LAK on r2SCAN geometries run on amorphous InGaZnO_x (In/Ga/Zn molar ratio 1/2/1), Ga atom (bonded to 4 O; 2.52 Å from the defect) at interstitial H (charge -1; as a hydroxyl; nearest metals Zn at 2.5 Å, Ga at 2.5 Å, Ga at 2.6 Å, Zn at 2.9 Å and Ga at 3.1 Å) (remark: such values missed their lab check; a learned potential made the glass; it may ionize in a larger cell; metals trap two of the electrons, and in HSE06 such forms are almost never as stable as charge +1; includes a lasting rearrangement of the glass) finished: quadrupole coupling C_Q of ⁷¹Ga = 8.9 MHz
LAK on r2SCAN geometries run on Ga-Zn-O in the amorphous phase (Ga:Zn at. ratio 1:1), Ga atom (bonded to 4 O; 2.46 Å from the defect) at interstitial H (charge -1; as a hydroxyl; nearest metals Zn at 2.2 Å, Ga at 2.5 Å, Zn at 2.5 Å, Zn at 2.7 Å and Ga at 3.0 Å) (remark: such values missed their lab check; a learned potential made the glass; metals trap two of the electrons) finished: quadrupole coupling C_Q of ⁷¹Ga = 14.7 MHz
r²SCAN run on Ga-Zn-O in the amorphous phase (Ga:Zn at. ratio 2:1), Ga atom (bonded to 4 O; 2.49 Å from the defect) at interstitial H (charge -1; as a hydroxyl; nearest metals Zn at 2.3 Å, Ga at 2.4 Å, Ga at 2.5 Å, Zn at 2.6 Å and Ga at 3.3 Å) (remark: such values missed their lab check; a learned potential made the glass; it may ionize in a larger cell; metals trap two of the electrons) finished: quadrupole coupling C_Q of ⁷¹Ga = 11.9 MHz, field-gradient asymmetry η = 0.85
HSE06 on r2SCAN geometries run on amorphous InGaZnO_x (In/Ga/Zn molar ratio 1/4/1), Ga atom (bonded to 4 O at 1.82 to 1.87 Å), quenched structure 3, no defects (remark: such values missed their lab check; a learned potential made the glass) finished: quadrupole coupling C_Q of ⁷¹Ga = 16.3 MHz
HSE06 on r2SCAN geometries run on Ga2O3 with an amorphous structure, Ga atom (bonded to 4 O; 3.02 Å from the defect) at an O vacancy (charge +2; the missing O was bonded to 3 Ga; nearest metals Ga at 2.2 Å, Ga at 2.5 Å, Ga at 2.5 Å, Ga at 3.0 Å and Ga at 3.6 Å) (remark: such values missed their lab check; a learned potential made the glass) finished: quadrupole coupling C_Q of ⁷¹Ga = -15.0 MHz
r²SCAN run on amorphous InGaZnO_x (In/Ga/Zn molar ratio 3/1/1), Ga atom (bonded to 5 O at 1.83 to 2.06 Å), quenched structure 5, no defects (remark: such values missed their lab check; a learned potential made the glass) finished: quadrupole coupling C_Q of ⁷¹Ga = 21.0 MHz, field-gradient asymmetry η = 0.89
LAK on r2SCAN geometries run on Ga-Zn-O in the amorphous phase (Ga:Zn at. ratio 1:5), Ga atom (bonded to 4 O; 2.61 Å from the defect) at an O vacancy (charge +2; the missing O was bonded to 1 Ga and 3 Zn; nearest metals Zn at 2.0 Å, Zn at 2.4 Å, Zn at 2.6 Å, Ga at 2.6 Å and Zn at 3.0 Å) (remark: such values missed their lab check; a learned potential made the glass) finished: quadrupole coupling C_Q of ⁷¹Ga = 25.5 MHz
LAK on r2SCAN geometries run on In-Ga-O in the amorphous phase (In:Ga at. ratio 1:1), Ga atom (with a share of the trapped electrons; neighbours O at 1.88, 1.90 and 1.94 Å; nearest metal In at 2.86 Å; 1.31 Å from the defect) at an O vacancy (charge 0; the missing O was bonded to 2 In and 2 Ga; nearest metals Ga at 1.3 Å, In at 1.9 Å, In at 2.2 Å, Ga at 2.6 Å and Ga at 3.6 Å) (remark: such values missed their lab check; a learned potential made the glass) finished: quadrupole coupling C_Q of ⁷¹Ga = -17.6 MHz, field-gradient asymmetry η = 0.58
HSE06 on r2SCAN geometries run on Ga-Zn-O in the amorphous phase (Ga:Zn at. ratio 5:1), Ga atom (bonded to 5 O; 3.61 Å from the defect) at an O vacancy holding one H (charge -1; as H on metal; the missing O was bonded to 2 Ga and 2 Zn; nearest metals Zn at 1.6 Å, Ga at 1.8 Å, Ga at 2.1 Å, Zn at 2.2 Å and Ga at 3.2 Å) (remark: such values missed their lab check; a learned potential made the glass; metals trap two of the electrons) finished: quadrupole coupling C_Q of ⁷¹Ga = 20.7 MHz
HSE06 on r2SCAN geometries run on amorphous In-Ga oxide (In:Ga = 1:5), Ga atom (bonded to 5 O; 3.90 Å from the defect) at interstitial H (charge -1; as a hydroxyl; nearest metals Ga at 2.2 Å, Ga at 2.4 Å, In at 2.7 Å, In at 3.0 Å and Ga at 3.2 Å) (remark: such values missed their lab check; a learned potential made the glass; metals trap two of the electrons, and in HSE06 such forms are almost never as stable as charge +1; includes a lasting rearrangement of the glass) finished: quadrupole coupling C_Q of ⁷¹Ga = -29.9 MHz
LAK on r2SCAN geometries run on amorphous InGaZnO_x (In/Ga/Zn molar ratio 10/1/1), Ga atom (neighbours O at 1.85, 1.86, 2.06 and 2.11 Å; H at 1.62 Å; nearest metal In at 3.07 Å; 1.62 Å from the defect) at an O vacancy holding two H (charge 0; as two H on metals; the missing O was bonded to 3 In and 1 Ga; nearest metals Ga at 1.8 Å, In at 2.3 Å, In at 2.4 Å, In at 2.5 Å and In at 3.6 Å) (remark: such values missed their lab check; a learned potential made the glass; includes a lasting rearrangement of the glass) finished: quadrupole coupling C_Q of ⁷¹Ga = 18.1 MHz, field-gradient asymmetry η = 0.31
HSE06 on r2SCAN geometries run on amorphous In-Ga oxide (In:Ga = 1:2), Ga atom (bonded to 4 O at 1.79 to 1.93 Å), defect-free, quenched sample 3 (remark: such values missed their lab check; a learned potential made the glass) finished: quadrupole coupling C_Q of ⁷¹Ga = 31.5 MHz
r²SCAN run on Ga-Zn-O in the amorphous phase (Ga:Zn at. ratio 1:2), Ga atom (bonded to 4 O; 3.51 Å from the defect) at interstitial H (charge -1; as a hydroxyl; nearest metals Zn at 2.4 Å, Zn at 2.4 Å, Zn at 2.4 Å, Zn at 2.7 Å and Ga at 2.9 Å) (remark: such values missed their lab check; a learned potential made the glass; it may ionize in a larger cell; metals trap two of the electrons, and in HSE06 such forms are almost never as stable as charge +1; includes a lasting rearrangement of the glass) finished: quadrupole coupling C_Q of ⁷¹Ga = 15.6 MHz, field-gradient asymmetry η = 0.87
LAK on r2SCAN geometries run on amorphous In-Ga oxide (In:Ga = 3:1), Ga atom (bonded to 5 O; 3.39 Å from the defect) at interstitial H (charge -1; as H on metal; nearest metals In at 1.9 Å, In at 2.0 Å, Ga at 2.7 Å, In at 3.2 Å and In at 3.2 Å) (remark: such values missed their lab check; a learned potential made the glass; usually not the lowest form at this charge; includes a lasting rearrangement of the glass) finished: quadrupole coupling C_Q of ⁷¹Ga = -17.2 MHz
HSE06 on r2SCAN geometries run on amorphous InGaZnO_x (In/Ga/Zn molar ratio 1/3/2), Ga atom (bonded to 4 O; 2.88 Å from the defect) at an O vacancy with one H 2.5 Å away (charge -1; as H on metal; the missing O was bonded to 2 In, 1 Ga and 1 Zn; the metals nearest to the vacant site are In at 1.8 Å, In at 1.9 Å, Ga at 2.3 Å, Zn at 2.5 Å and Zn at 3.7 Å) (remark: such values missed their lab check; a learned potential made the glass; metals trap two of the electrons, and in HSE06 such forms are almost never as stable as charge +1) finished: quadrupole coupling C_Q of ⁷¹Ga = 11.5 MHz
LAK on r2SCAN geometries run on InGaZnO4 quenched into the amorphous state at 3 K ps⁻¹, Ga atom (bonded to 4 O; 3.27 Å from the defect) at an O vacancy with one H 4.4 Å away (charge +1; as H on metal; the missing O was bonded to 2 Ga and 1 Zn; the metals nearest to the vacant site are Ga at 1.8 Å, Ga at 2.0 Å, Zn at 2.7 Å, Zn at 2.9 Å and Zn at 3.2 Å) (remark: such values missed their lab check; a learned potential made the glass) finished: quadrupole coupling C_Q of ⁷¹Ga = 14.7 MHz
LAK on r2SCAN geometries run on amorphous InGaZnO_x (In/Ga/Zn molar ratio 4/2/3), Ga atom (bonded to 5 O; 3.96 Å from the defect) at an O vacancy with one H 2.8 Å away (charge -1; as H on metal; the missing O was bonded to 3 In; the metals nearest to the vacant site are In at 1.9 Å, In at 2.0 Å, In at 2.5 Å, In at 3.1 Å and In at 3.2 Å) (remark: such values missed their lab check; a learned potential made the glass; metals trap two of the electrons, and in HSE06 such forms are almost never as stable as charge +1) finished: quadrupole coupling C_Q of ⁷¹Ga = -20.6 MHz
HSE06 on r2SCAN geometries run on amorphous In-Ga-Zn oxide (In:Ga:Zn = 1:1:2), Ga atom (bonded to 4 O at 1.82 to 1.87 Å), defect-free, quenched sample 7 (remark: such values missed their lab check; a learned potential made the glass) finished: quadrupole coupling C_Q of ⁷¹Ga = -7.3 MHz
LAK on r2SCAN geometries run on In-Ga-O in the amorphous phase (In:Ga at. ratio 2:1), Ga atom (bonded to 4 O; to 5 O without the defect; 3.93 Å from the defect) at an O vacancy (charge +2; the missing O was bonded to 2 In and 1 Ga; nearest metals Ga at 1.9 Å, In at 2.5 Å, In at 2.8 Å, In at 3.2 Å and In at 3.6 Å) (remark: such values missed their lab check; a learned potential made the glass; includes a lasting rearrangement of the glass) finished: quadrupole coupling C_Q of ⁷¹Ga = -14.0 MHz
r²SCAN run on amorphous InGaZnO_x (In/Ga/Zn molar ratio 2/3/1), Ga atom (bonded to 4 O; 3.34 Å from the defect) at interstitial H (charge -1; as a hydroxyl; nearest metals In at 2.6 Å, Ga at 2.6 Å, In at 2.7 Å, Ga at 2.8 Å and In at 2.8 Å) (remark: such values missed their lab check; a learned potential made the glass; metals trap two of the electrons, and in HSE06 such forms are almost never as stable as charge +1; includes a lasting rearrangement of the glass; the sign means little, as η is near 1) finished: quadrupole coupling C_Q of ⁷¹Ga = -11.7 MHz, field-gradient asymmetry η = 0.90
HSE06 on r2SCAN geometries run on amorphous InGaZnO_x (In/Ga/Zn molar ratio 3/2/1), Ga atom (with a share of the trapped electrons; neighbours O at 1.86, 1.93 and 2.14 Å; nearest metal Zn at 2.33 Å; 1.82 Å from the defect) at an O vacancy holding one H (charge -1; as H on metal; the missing O was bonded to 1 In, 1 Ga and 2 Zn; nearest metals Ga at 1.8 Å, Zn at 1.8 Å, In at 2.4 Å, Zn at 2.4 Å and Ga at 2.6 Å) (remark: such values missed their lab check; a learned potential made the glass; it may ionize in a larger cell; metals trap two of the electrons, and in HSE06 such forms are almost never as stable as charge +1; the sign means little, as η is near 1) finished: quadrupole coupling C_Q of ⁷¹Ga = 36.2 MHz, field-gradient asymmetry η = 0.89